{"formula": "chalcopyrite ZnSnAs2", "case": "-2.4% uniaxial deformation along [001], cell otherwise fixed", "xc": "GGA-PBEsol", "remark": "without LO-TO splitting", "maximum zone-center phonon frequency (no LO-TO splitting) [cm⁻¹]": 248}
{"formula": "CsBaF3", "sg": "R3c", "xc": "r²SCAN", "remark": "without LO-TO splitting", "maximum zone-center phonon frequency (no LO-TO splitting) [cm⁻¹]": 377}
{"formula": "BaMgLi2V2O8", "sg": "P-3", "xc": "GGA-PBEsol", "remark": "without LO-TO splitting", "maximum zone-center phonon frequency (no LO-TO splitting) [cm⁻¹]": 875}
{"formula": "Ti3Ir2Pt", "sg": "P4/mmm", "xc": "r²SCAN", "remark": "without LO-TO splitting", "maximum zone-center phonon frequency (no LO-TO splitting) [cm⁻¹]": 303}
{"formula": "Cu2ZnIn2Se4S", "sg": "Cm", "xc": "r²SCAN", "remark": "without LO-TO splitting", "maximum zone-center phonon frequency (no LO-TO splitting) [cm⁻¹]": 318}
{"formula": "Ce3GaN", "sg": "Pm-3m", "xc": "r²SCAN", "remark": "doubtful; without LO-TO splitting", "maximum zone-center phonon frequency (no LO-TO splitting) [cm⁻¹]": 361}
{"formula": "RbBiOTe", "sg": "R3m", "xc": "r²SCAN", "remark": "without LO-TO splitting", "maximum zone-center phonon frequency (no LO-TO splitting) [cm⁻¹]": 262}
{"formula": "Hf2Ta2C3N", "sg": "Pmmm", "xc": "GGA-PBEsol", "remark": "without LO-TO splitting", "maximum zone-center phonon frequency (no LO-TO splitting) [cm⁻¹]": 711}
{"formula": "rock-salt SnTe", "sg": "Fm-3m", "case": "+1% equibiaxial strain in (111)", "experiment": "unstrained SnTe (rock salt, Fm-3m): zone-centre TO phonon = 3.2 meV (4 K)", "xc": "GGA-PBEsol", "remark": "doubtful: the k-mesh, or the interpolation on it, may be too coarse; without LO-TO splitting", "maximum zone-center phonon frequency (no LO-TO splitting) [cm⁻¹]": 30}
{"formula": "MgCd2ZnSO3", "sg": "Pm", "xc": "HSE12s", "remark": "without LO-TO splitting", "maximum zone-center phonon frequency (no LO-TO splitting) [cm⁻¹]": 543}
{"formula": "KAs3", "sg": "I4/mcm", "xc": "r²SCAN", "remark": "doubtful: it relaxed to a cell whose proportions differ from the given one's by over 8%; without LO-TO splitting", "maximum zone-center phonon frequency (no LO-TO splitting) [cm⁻¹]": 426}
{"formula": "InCrO2", "sg": "R-3m", "case": "+1.5% equibiaxial strain in (11-20)", "xc": "GGA-PBEsol", "remark": "without LO-TO splitting", "maximum zone-center phonon frequency (no LO-TO splitting) [cm⁻¹]": 493}